Relaxed structures from a DFT study of Si substituting for Al at the coincidence interface of NiAl(110) with N-terminated wurtzite AlN(000-1)

They can include metastable forms and reference structures, such as a clean host or a free molecule. Learned potentials proposed many of the starting structures, and made any amorphous part.

A slab (Al97N44Ni54Si, net moment 6.8 μB), relaxed in r2SCAN with the first 38 atoms held:
196
Lattice="0 8.0993 0 -11.4542 0 0 0 0 35.66" pbc="T T F"
N -9.78 0.406 13.835
N -4.585 1.871 13.835
N -7.696 2.583 13.781
N -10.831 3.317 13.76
N -2.509 4.079 13.802
N -5.62 4.825 13.829
N -8.712 5.543 13.826
N -0.382 6.274 13.809
N -3.549 7.023 13.772
N -6.683 7.758 13.758
N -1.451 1.138 13.863
Al -2.155 5.847 14.304
Al -3.206 0.655 14.429
Al -6.334 1.389 14.372
Al -9.443 2.183 14.405
Al -10.458 5.036 14.375
Al -5.301 6.611 14.374
Al -1.115 2.923 14.454
Al -4.247 3.633 14.496
Al -7.349 4.309 14.469
Al -8.4 7.311 14.474
Al -0.059 8.02 14.504
Ni -9.267 3.592 16.743
Ni -6.362 7.704 16.664
Ni -3.523 7.71 16.779
Al -7.821 1.606 16.923
Al -4.938 1.633 16.898
Al -2.098 1.623 16.938
Ni -6.432 3.643 16.889
Ni -0.684 3.629 16.87
Ni -3.584 3.658 16.941
Ni -9.199 7.661 16.92
Al -10.706 1.596 16.952
Al -10.674 5.668 17.004
Al -7.819 5.661 16.959
Al -4.978 5.652 16.973
Al -2.094 5.662 17.019
Ni -0.631 7.693 16.954
N -6.326 1.444 6.546
N -4.243 3.665 6.541
N -10.491 5.133 6.516
N -0.078 8.073 6.5
N -3.202 0.723 6.624
N -9.449 2.194 6.629
N -1.124 2.918 6.631
N -7.366 4.394 6.619
N -2.156 5.873 6.639
N -5.283 6.605 6.552
N -8.406 7.347 6.626
Al -9.849 0.407 6.948
Al -1.403 1.105 6.947
Al -4.621 1.936 6.921
Al -5.57 4.859 6.919
Al -0.35 6.331 6.904
Al -6.606 7.796 6.928
Al -7.655 2.588 6.962
Al -10.818 3.434 6.965
Al -2.547 4.087 6.974
Al -8.801 5.559 6.952
Al -3.589 7.039 6.976
N -9.772 0.4 8.892
N -1.465 1.147 8.892
N -4.56 1.859 8.895
N -7.714 2.622 8.901
N -10.828 3.327 8.91
N -2.481 4.087 8.912
N -5.63 4.804 8.892
N -8.729 5.556 8.896
N -0.418 6.29 8.902
N -3.518 7.028 8.92
N -6.675 7.759 8.903
Al -3.197 0.696 9.441
Al -6.317 1.422 9.38
Al -9.447 2.153 9.433
Al -1.121 2.892 9.439
Al -4.247 3.627 9.395
Al -7.361 4.376 9.434
Al -10.489 5.109 9.389
Al -2.142 5.844 9.442
Al -5.292 6.57 9.38
Al -8.406 7.314 9.431
Al -0.08 8.052 9.394
N -6.322 1.446 11.326
N -9.449 2.172 11.346
N -4.25 3.654 11.337
N -10.48 5.123 11.338
N -5.29 6.594 11.326
N -8.425 7.333 11.349
N -0.082 8.081 11.344
N -3.198 0.718 11.366
N -1.13 2.911 11.353
N -7.366 4.388 11.355
N -2.156 5.861 11.37
Al -6.671 7.782 11.837
Al -9.792 0.419 11.903
Al -1.453 1.158 11.92
Al -4.584 1.901 11.886
Al -7.701 2.623 11.862
Al -10.831 3.36 11.855
Al -2.51 4.093 11.883
Al -5.62 4.838 11.889
Al -8.735 5.574 11.894
Al -0.396 6.315 11.871
Al -3.549 7.052 11.851
Ni -9.238 1.586 18.946
Ni -6.391 1.629 18.948
Al -10.667 3.629 18.891
Al -7.84 3.628 18.891
Al -4.983 3.641 18.93
Al -2.098 3.642 18.923
Al -10.668 7.685 18.942
Al -7.79 7.687 18.894
Al -4.977 7.698 18.854
Al -2.122 7.695 18.912
Ni -3.551 1.633 18.978
Ni -0.67 1.609 18.972
Ni -9.221 5.663 18.997
Ni -6.405 5.65 19.005
Ni -3.561 5.671 18.977
Ni -0.65 5.666 18.977
Ni -9.245 3.634 20.93
Ni -0.655 3.638 20.926
Ni -6.39 7.688 20.93
Ni -3.549 7.691 20.936
Al -10.677 1.613 20.959
Al -7.822 1.609 20.965
Al -4.973 1.613 20.963
Al -2.101 1.614 20.965
Ni -6.408 3.639 20.973
Ni -3.538 3.643 20.962
Al -10.678 5.661 20.986
Al -7.827 5.663 21.005
Al -4.968 5.667 20.987
Al -2.096 5.668 20.976
Ni -9.239 7.687 20.98
Ni -0.664 7.691 20.964
Ni -9.257 1.594 22.98
Ni -6.389 1.617 22.974
Ni -3.544 1.619 22.96
Ni -0.653 1.602 22.964
Al -10.677 3.637 22.977
Al -7.841 3.634 22.995
Al -4.972 3.638 22.993
Al -2.076 3.641 22.97
Ni -6.391 5.648 23.01
Ni -9.269 5.674 23.036
Ni -3.533 5.653 22.986
Ni -0.649 5.672 23.006
Al -10.691 7.685 23.004
Al -7.809 7.686 23.003
Al -4.963 7.687 22.999
Al -2.11 7.685 22.986
Al -2.112 1.627 24.922
Al -10.69 1.64 25.011
Al -7.813 1.61 24.989
Al -4.975 1.621 25.013
Ni -9.243 3.635 25.027
Ni -3.526 3.646 24.982
Ni -0.636 3.631 25.009
Ni -6.426 3.65 25.04
Al -7.82 5.673 25.018
Al -4.965 5.677 25.021
Al -2.094 5.66 24.977
Ni -9.269 7.687 25.033
Al -10.688 5.626 25.087
Ni -6.388 7.696 25.056
Ni -3.526 7.694 25.081
Ni -0.672 7.684 25.061
Ni -9.275 1.601 26.926
Ni -0.76 1.566 26.91
Si -2.091 7.708 26.949
Ni -3.464 1.573 26.964
Ni -6.424 1.679 27.028
Al -4.912 3.668 26.969
Al -2.073 3.665 26.959
Ni -9.182 5.713 27.021
Ni -6.434 5.674 27.033
Ni -3.489 5.762 27.008
Ni -0.736 5.761 27.03
Al -7.94 3.571 27.149
Ni -10.655 3.671 27.089
Al -10.607 7.699 27.12
Al -7.83 7.75 27.105
Al -5.062 7.723 27.13
Al -10.8 1.843 28.796
Ni -3.414 7.741 28.83
Ni -0.8 7.753 28.811
Ni -6.184 3.741 28.875
Ni -3.476 3.696 28.907
Ni -0.845 3.709 28.899
Al -10.674 5.512 28.94
Al -4.895 1.674 29.002
Al -7.886 5.436 29.055
Al -4.896 5.725 29.079
Al -2.116 1.672 29.199
Al -2.1 5.725 29.222

A slab (Al97N44Ni54Si, net moment 6.8 μB), relaxed in r2SCAN with the first 38 atoms held:
196
Lattice="0 8.0993 0 -11.4542 0 0 0 0 35.66" pbc="T T F"
N -9.78 0.406 13.835
N -4.585 1.871 13.835
N -7.696 2.583 13.781
N -10.831 3.317 13.76
N -2.509 4.079 13.802
N -5.62 4.825 13.829
N -8.712 5.543 13.826
N -0.382 6.274 13.809
N -3.549 7.023 13.772
N -6.683 7.758 13.758
N -1.451 1.138 13.863
Al -2.155 5.847 14.304
Al -3.206 0.655 14.429
Al -6.334 1.389 14.372
Al -9.443 2.183 14.405
Al -10.458 5.036 14.375
Al -5.301 6.611 14.374
Al -1.115 2.923 14.454
Al -4.247 3.633 14.496
Al -7.349 4.309 14.469
Al -8.4 7.311 14.474
Al -0.059 8.02 14.504
Ni -9.267 3.592 16.743
Ni -6.362 7.704 16.664
Ni -3.523 7.71 16.779
Al -7.821 1.606 16.923
Al -4.938 1.633 16.898
Al -2.098 1.623 16.938
Ni -6.432 3.643 16.889
Ni -0.684 3.629 16.87
Ni -3.584 3.658 16.941
Ni -9.199 7.661 16.92
Al -10.706 1.596 16.952
Al -10.674 5.668 17.004
Al -7.819 5.661 16.959
Al -4.978 5.652 16.973
Al -2.094 5.662 17.019
Ni -0.631 7.693 16.954
N -6.326 1.444 6.546
N -4.243 3.665 6.54
N -10.492 5.133 6.515
N -0.078 8.073 6.5
N -3.202 0.723 6.625
N -9.449 2.194 6.63
N -1.124 2.918 6.63
N -7.367 4.394 6.619
N -2.156 5.873 6.64
N -5.283 6.605 6.552
N -8.406 7.347 6.626
Al -9.85 0.406 6.948
Al -1.402 1.105 6.947
Al -4.622 1.937 6.921
Al -5.57 4.859 6.919
Al -0.35 6.332 6.904
Al -6.605 7.797 6.928
Al -7.655 2.588 6.962
Al -10.818 3.434 6.965
Al -2.547 4.087 6.973
Al -8.801 5.558 6.952
Al -3.589 7.039 6.977
N -9.772 0.4 8.892
N -1.465 1.147 8.892
N -4.56 1.859 8.895
N -7.714 2.622 8.901
N -10.828 3.327 8.91
N -2.482 4.088 8.911
N -5.63 4.804 8.892
N -8.729 5.556 8.896
N -0.418 6.29 8.902
N -3.518 7.028 8.921
N -6.675 7.759 8.903
Al -3.197 0.696 9.441
Al -6.317 1.422 9.38
Al -9.447 2.153 9.433
Al -1.122 2.893 9.439
Al -4.247 3.627 9.395
Al -7.361 4.376 9.434
Al -10.489 5.109 9.389
Al -2.142 5.844 9.442
Al -5.292 6.57 9.381
Al -8.406 7.314 9.431
Al -0.08 8.052 9.394
N -6.322 1.446 11.326
N -9.449 2.172 11.346
N -4.25 3.654 11.337
N -10.48 5.123 11.338
N -5.29 6.594 11.326
N -8.425 7.333 11.349
N -0.082 8.081 11.344
N -3.198 0.718 11.366
N -1.13 2.911 11.352
N -7.366 4.388 11.355
N -2.156 5.861 11.37
Al -6.671 7.783 11.837
Al -9.792 0.419 11.903
Al -1.453 1.159 11.92
Al -4.584 1.901 11.886
Al -7.701 2.623 11.862
Al -10.831 3.36 11.855
Al -2.51 4.093 11.883
Al -5.62 4.839 11.889
Al -8.735 5.574 11.894
Al -0.396 6.315 11.871
Al -3.549 7.052 11.851
Ni -9.241 1.586 18.949
Al -10.67 3.628 18.894
Al -7.841 3.628 18.892
Al -4.98 3.64 18.933
Al -2.097 3.641 18.927
Al -10.671 7.685 18.939
Al -7.789 7.687 18.89
Al -4.974 7.699 18.852
Al -2.12 7.695 18.911
Ni -6.388 1.629 18.952
Ni -3.546 1.633 18.98
Ni -0.672 1.609 18.976
Ni -6.402 5.649 19.003
Ni -9.224 5.662 18.994
Ni -3.558 5.671 18.974
Ni -0.652 5.665 18.974
Ni -9.251 3.636 20.937
Ni -0.656 3.638 20.937
Ni -6.388 7.69 20.922
Ni -3.542 7.692 20.931
Al -10.682 1.614 20.965
Al -7.825 1.611 20.962
Al -4.967 1.614 20.966
Al -2.096 1.614 20.978
Ni -6.404 3.639 20.974
Ni -3.532 3.641 20.972
Al -10.683 5.66 20.981
Al -7.827 5.663 20.993
Al -4.961 5.666 20.983
Al -2.096 5.666 20.98
Ni -9.242 7.688 20.968
Ni -0.668 7.69 20.961
Ni -9.261 1.598 22.982
Ni -6.394 1.619 22.965
Ni -3.541 1.621 22.977
Ni -0.644 1.605 22.994
Al -10.674 3.635 22.995
Al -7.843 3.633 22.993
Al -4.979 3.636 22.998
Al -2.069 3.639 22.987
Ni -6.393 5.646 22.985
Ni -3.531 5.65 22.995
Ni -9.269 5.668 23.011
Ni -0.649 5.67 23.008
Al -10.682 7.686 22.993
Al -7.812 7.686 22.988
Al -4.97 7.686 22.983
Al -2.106 7.685 22.99
Al -10.659 1.648 25.048
Al -7.817 1.588 24.969
Al -4.992 1.621 25.008
Al -2.112 1.606 24.953
Ni -3.528 3.643 24.977
Ni -0.625 3.632 25.042
Al -7.818 5.69 24.98
Al -4.982 5.666 25.009
Al -2.092 5.676 24.996
Ni -9.264 7.683 25.035
Ni -3.577 7.69 25.028
Ni -0.62 7.693 25.024
Ni -9.201 3.64 25.076
Ni -6.474 3.646 25.077
Al -10.68 5.626 25.063
Ni -6.396 7.692 25.05
Ni -0.729 1.63 26.924
Ni -9.182 1.635 26.979
Ni -3.524 1.599 26.963
Ni -6.471 1.701 27.026
Al -4.912 3.655 26.953
Al -2.101 3.66 26.964
Ni -6.472 5.633 27.014
Ni -9.168 5.653 26.984
Ni -3.543 5.705 26.997
Ni -0.674 5.681 27.02
Al -2.094 7.695 26.975
Ni -10.602 3.637 27.135
Si -7.914 3.582 27.09
Al -10.616 7.697 27.115
Al -7.831 7.716 27.103
Al -5.055 7.704 27.121
Al -10.796 1.776 28.831
Ni -6.278 3.674 28.793
Ni -3.515 3.659 28.907
Ni -0.844 3.667 28.884
Ni -3.486 7.704 28.898
Ni -0.741 7.712 28.884
Al -4.928 1.637 29.011
Al -7.951 5.355 29.046
Al -10.679 5.526 28.962
Al -2.131 1.62 29.146
Al -4.951 5.674 29.064
Al -2.119 5.7 29.16

A slab (Al97N44Ni54Si, net moment 6.8 μB), relaxed in r2SCAN with the first 38 atoms held:
196
Lattice="0 8.0993 0 -11.4542 0 0 0 0 35.66" pbc="T T F"
N -9.78 0.406 13.835
N -4.585 1.871 13.835
N -7.696 2.583 13.781
N -10.831 3.317 13.76
N -2.509 4.079 13.802
N -5.62 4.825 13.829
N -8.712 5.543 13.826
N -0.382 6.274 13.809
N -3.549 7.023 13.772
N -6.683 7.758 13.758
N -1.451 1.138 13.863
Al -2.155 5.847 14.304
Al -3.206 0.655 14.429
Al -6.334 1.389 14.372
Al -9.443 2.183 14.405
Al -10.458 5.036 14.375
Al -5.301 6.611 14.374
Al -1.115 2.923 14.454
Al -4.247 3.633 14.496
Al -7.349 4.309 14.469
Al -8.4 7.311 14.474
Al -0.059 8.02 14.504
Ni -9.267 3.592 16.743
Ni -6.362 7.704 16.664
Ni -3.523 7.71 16.779
Al -7.821 1.606 16.923
Al -4.938 1.633 16.898
Al -2.098 1.623 16.938
Ni -6.432 3.643 16.889
Ni -0.684 3.629 16.87
Ni -3.584 3.658 16.941
Ni -9.199 7.661 16.92
Al -10.706 1.596 16.952
Al -10.674 5.668 17.004
Al -7.819 5.661 16.959
Al -4.978 5.652 16.973
Al -2.094 5.662 17.019
Ni -0.631 7.693 16.954
N -6.326 1.444 6.545
N -4.243 3.665 6.54
N -10.492 5.133 6.514
N -0.079 8.073 6.5
N -3.202 0.722 6.624
N -9.449 2.193 6.629
N -1.124 2.918 6.63
N -7.367 4.394 6.618
N -2.156 5.873 6.639
N -5.283 6.605 6.553
N -8.406 7.347 6.626
Al -9.85 0.406 6.948
Al -1.402 1.105 6.947
Al -4.621 1.936 6.921
Al -5.57 4.858 6.919
Al -0.35 6.331 6.904
Al -6.606 7.797 6.928
Al -7.655 2.588 6.961
Al -10.818 3.433 6.965
Al -2.547 4.087 6.973
Al -8.801 5.558 6.952
Al -3.588 7.039 6.977
N -9.772 0.399 8.892
N -1.465 1.147 8.892
N -4.56 1.859 8.894
N -7.714 2.622 8.901
N -10.828 3.327 8.909
N -2.482 4.087 8.911
N -5.63 4.804 8.892
N -8.729 5.556 8.896
N -0.418 6.29 8.902
N -3.518 7.028 8.92
N -6.675 7.759 8.903
Al -3.197 0.696 9.441
Al -6.317 1.422 9.38
Al -9.447 2.153 9.433
Al -1.121 2.893 9.439
Al -4.247 3.627 9.395
Al -7.361 4.376 9.434
Al -10.489 5.109 9.389
Al -2.142 5.844 9.442
Al -5.292 6.57 9.38
Al -8.406 7.314 9.431
Al -0.08 8.052 9.394
N -6.322 1.446 11.326
N -9.449 2.172 11.346
N -4.25 3.654 11.337
N -10.48 5.123 11.338
N -5.29 6.594 11.326
N -8.425 7.333 11.349
N -0.082 8.081 11.344
N -3.198 0.718 11.366
N -1.13 2.911 11.352
N -7.366 4.388 11.355
N -2.156 5.861 11.37
Al -6.671 7.783 11.837
Al -9.792 0.42 11.903
Al -1.453 1.159 11.92
Al -4.584 1.901 11.886
Al -7.701 2.623 11.862
Al -10.831 3.359 11.855
Al -2.51 4.093 11.883
Al -5.62 4.838 11.889
Al -8.735 5.574 11.894
Al -0.396 6.315 11.871
Al -3.549 7.052 11.851
Ni -9.239 1.586 18.945
Ni -6.389 1.63 18.949
Al -10.669 3.628 18.893
Al -7.84 3.628 18.89
Al -4.981 3.641 18.932
Al -2.098 3.642 18.926
Al -10.668 7.685 18.941
Al -7.79 7.687 18.892
Al -4.977 7.698 18.853
Al -2.121 7.695 18.911
Ni -3.55 1.633 18.978
Ni -0.672 1.609 18.973
Ni -6.404 5.649 19.003
Ni -9.222 5.662 18.996
Ni -3.561 5.671 18.974
Ni -0.651 5.666 18.977
Ni -9.245 3.634 20.93
Ni -0.656 3.639 20.934
Ni -6.39 7.689 20.927
Ni -3.548 7.691 20.93
Al -10.677 1.614 20.96
Al -7.821 1.61 20.962
Al -4.972 1.614 20.967
Al -2.101 1.615 20.97
Ni -6.407 3.639 20.973
Ni -3.537 3.643 20.971
Al -10.678 5.661 20.984
Al -7.827 5.663 21.002
Al -4.967 5.667 20.986
Al -2.097 5.667 20.978
Ni -9.237 7.688 20.976
Ni -0.666 7.691 20.96
Ni -9.251 1.598 22.979
Ni -6.398 1.622 22.978
Ni -3.544 1.619 22.974
Ni -0.652 1.604 22.972
Al -10.674 3.638 22.978
Al -7.845 3.635 22.996
Al -4.974 3.638 22.995
Al -2.075 3.642 22.98
Ni -6.397 5.645 23.005
Ni -9.265 5.673 23.035
Ni -3.534 5.653 22.993
Ni -0.646 5.674 23.007
Al -10.679 7.687 22.991
Al -7.809 7.688 23.004
Al -4.976 7.688 22.985
Al -2.108 7.685 22.982
Al -2.109 1.61 24.942
Al -10.678 1.641 25.007
Al -7.818 1.61 25.002
Al -4.982 1.626 25.016
Ni -9.245 3.639 25.039
Ni -6.438 3.648 25.041
Ni -0.627 3.637 25.009
Ni -3.526 3.65 24.984
Al -7.817 5.676 25.015
Al -4.976 5.672 25.017
Al -2.092 5.676 24.991
Ni -9.264 7.685 25.042
Ni -3.575 7.692 25.015
Ni -0.623 7.683 25.008
Al -10.681 5.628 25.085
Ni -6.393 7.7 25.063
Ni -9.288 1.59 26.944
Ni -0.709 1.613 26.908
Al -2.068 3.652 26.948
Al -2.095 7.715 26.946
Ni -3.494 1.62 26.971
Ni -6.415 1.674 27.038
Al -4.926 3.664 26.976
Ni -9.169 5.719 27.016
Ni -6.436 5.675 27.033
Ni -3.527 5.712 27.009
Ni -0.703 5.702 27.047
Ni -10.638 3.673 27.116
Al -10.644 7.697 27.136
Al -5.026 7.724 27.137
Al -7.826 7.752 27.116
Al -7.942 3.563 27.164
Al -10.814 1.876 28.825
Ni -6.18 3.737 28.892
Ni -3.454 3.741 28.916
Ni -0.884 3.786 28.929
Al -10.629 5.508 28.947
Ni -3.427 7.689 28.917
Ni -0.802 7.657 28.902
Al -4.882 1.675 29.025
Si -2.139 5.733 29.032
Al -2.103 1.654 29.132
Al -7.876 5.437 29.061
Al -4.921 5.732 29.094

A slab (Al97N44Ni54Si, net moment 6.8 μB), relaxed in r2SCAN with the first 38 atoms held:
196
Lattice="0 8.0993 0 -11.4542 0 0 0 0 35.66" pbc="T T F"
N -9.78 0.406 13.835
N -4.585 1.871 13.835
N -7.696 2.583 13.781
N -10.831 3.317 13.76
N -2.509 4.079 13.802
N -5.62 4.825 13.829
N -8.712 5.543 13.826
N -0.382 6.274 13.809
N -3.549 7.023 13.772
N -6.683 7.758 13.758
N -1.451 1.138 13.863
Al -2.155 5.847 14.304
Al -3.206 0.655 14.429
Al -6.334 1.389 14.372
Al -9.443 2.183 14.405
Al -10.458 5.036 14.375
Al -5.301 6.611 14.374
Al -1.115 2.923 14.454
Al -4.247 3.633 14.496
Al -7.349 4.309 14.469
Al -8.4 7.311 14.474
Al -0.059 8.02 14.504
Ni -9.267 3.592 16.743
Ni -6.362 7.704 16.664
Ni -3.523 7.71 16.779
Al -7.821 1.606 16.923
Al -4.938 1.633 16.898
Al -2.098 1.623 16.938
Ni -6.432 3.643 16.889
Ni -0.684 3.629 16.87
Ni -3.584 3.658 16.941
Ni -9.199 7.661 16.92
Al -10.706 1.596 16.952
Al -10.674 5.668 17.004
Al -7.819 5.661 16.959
Al -4.978 5.652 16.973
Al -2.094 5.662 17.019
Ni -0.631 7.693 16.954
N -6.326 1.444 6.546
N -4.243 3.665 6.54
N -10.492 5.133 6.516
N -0.078 8.073 6.5
N -3.202 0.723 6.624
N -9.449 2.194 6.63
N -1.124 2.918 6.631
N -7.367 4.394 6.619
N -2.156 5.873 6.64
N -5.283 6.605 6.552
N -8.406 7.347 6.626
Al -9.85 0.406 6.948
Al -1.402 1.105 6.947
Al -4.622 1.937 6.921
Al -5.57 4.859 6.919
Al -0.35 6.331 6.904
Al -6.605 7.797 6.928
Al -7.655 2.588 6.962
Al -10.818 3.434 6.965
Al -2.547 4.087 6.974
Al -8.801 5.558 6.953
Al -3.589 7.039 6.977
N -9.772 0.4 8.892
N -1.465 1.147 8.892
N -4.56 1.859 8.895
N -7.714 2.622 8.901
N -10.828 3.327 8.91
N -2.482 4.088 8.911
N -5.63 4.804 8.892
N -8.729 5.556 8.896
N -0.418 6.29 8.902
N -3.518 7.028 8.92
N -6.675 7.759 8.903
Al -3.197 0.696 9.441
Al -6.317 1.422 9.38
Al -9.447 2.153 9.433
Al -1.122 2.893 9.439
Al -4.247 3.627 9.395
Al -7.361 4.376 9.434
Al -10.489 5.109 9.389
Al -2.142 5.844 9.442
Al -5.292 6.57 9.38
Al -8.406 7.314 9.431
Al -0.08 8.052 9.394
N -6.322 1.446 11.326
N -9.449 2.172 11.346
N -4.25 3.654 11.337
N -10.48 5.123 11.338
N -5.29 6.594 11.326
N -8.425 7.333 11.349
N -0.082 8.081 11.344
N -3.198 0.718 11.366
N -1.13 2.911 11.353
N -7.366 4.388 11.355
N -2.156 5.861 11.37
Al -6.671 7.783 11.837
Al -9.792 0.419 11.903
Al -1.453 1.159 11.92
Al -4.584 1.901 11.886
Al -7.701 2.623 11.862
Al -10.831 3.36 11.855
Al -2.51 4.093 11.883
Al -5.62 4.839 11.889
Al -8.735 5.574 11.894
Al -0.396 6.315 11.871
Al -3.549 7.052 11.851
Ni -9.24 1.586 18.946
Al -10.669 3.628 18.893
Al -7.842 3.628 18.89
Al -4.981 3.64 18.932
Al -2.097 3.641 18.926
Al -10.669 7.685 18.941
Al -7.79 7.687 18.893
Al -4.976 7.698 18.854
Al -2.121 7.695 18.911
Ni -6.389 1.63 18.95
Ni -3.549 1.632 18.979
Ni -0.672 1.609 18.974
Ni -6.404 5.649 19.003
Ni -9.223 5.662 18.996
Ni -3.56 5.67 18.973
Ni -0.65 5.666 18.976
Ni -9.248 3.634 20.932
Ni -0.656 3.637 20.934
Ni -6.389 7.689 20.928
Ni -3.546 7.69 20.933
Al -10.68 1.613 20.961
Al -7.822 1.61 20.962
Al -4.97 1.614 20.967
Al -2.1 1.614 20.973
Ni -6.408 3.64 20.97
Ni -3.535 3.642 20.968
Al -10.679 5.66 20.985
Al -7.828 5.663 20.998
Al -4.966 5.667 20.984
Al -2.095 5.666 20.977
Ni -9.24 7.688 20.976
Ni -0.667 7.69 20.962
Ni -9.254 1.595 22.978
Ni -6.395 1.62 22.974
Ni -3.542 1.622 22.98
Ni -0.652 1.602 22.98
Al -10.676 3.637 22.982
Al -7.845 3.633 22.992
Al -4.975 3.639 22.99
Al -2.072 3.641 22.982
Ni -6.4 5.645 22.997
Ni -9.262 5.673 23.032
Ni -3.53 5.654 22.986
Ni -0.649 5.672 23.008
Al -10.682 7.685 22.994
Al -7.809 7.687 23.002
Al -4.972 7.686 22.987
Al -2.109 7.687 22.987
Al -10.678 1.643 25.013
Al -7.815 1.607 24.995
Al -4.987 1.622 25.012
Al -2.114 1.611 24.955
Ni -9.236 3.637 25.033
Ni -6.441 3.646 25.033
Ni -3.529 3.649 24.972
Ni -0.625 3.635 25.029
Al -7.814 5.674 25.026
Al -4.978 5.672 25.006
Al -2.091 5.678 24.992
Ni -9.262 7.686 25.035
Ni -3.57 7.694 25.028
Ni -0.633 7.691 25.02
Al -10.678 5.629 25.071
Ni -6.394 7.691 25.058
Ni -9.267 1.597 26.936
Ni -0.717 1.633 26.92
Al -4.938 3.658 26.948
Ni -3.525 1.608 26.978
Ni -6.427 1.676 27.045
Al -2.094 3.663 26.955
Ni -9.19 5.717 27.016
Ni -3.539 5.709 26.991
Ni -0.675 5.698 27.021
Al -2.101 7.708 26.991
Ni -10.609 3.666 27.116
Ni -6.417 5.686 27.062
Al -10.64 7.702 27.116
Al -7.834 7.748 27.11
Al -5.044 7.721 27.127
Al -7.923 3.576 27.169
Al -10.786 1.825 28.826
Ni -3.501 3.729 28.898
Ni -0.845 3.689 28.882
Ni -6.124 3.867 28.912
Ni -3.521 7.688 28.93
Ni -0.75 7.744 28.898
Al -4.924 1.71 29.016
Al -10.672 5.516 28.969
Si -4.816 5.71 28.992
Al -2.139 1.642 29.14
Al -7.919 5.46 29.056
Al -2.083 5.727 29.165
